First-principles data

Calculations on triclinic Cr3CoTe4Br4 [P1] with r2SCAN+rVV10 yield a net magnetization of 0.8 μB per atom.